Task: estimate the r2SCAN result for the (114) surface plane of orthorhombic Pd4SiSb (Pnma).
Answer: work function 4.81 eV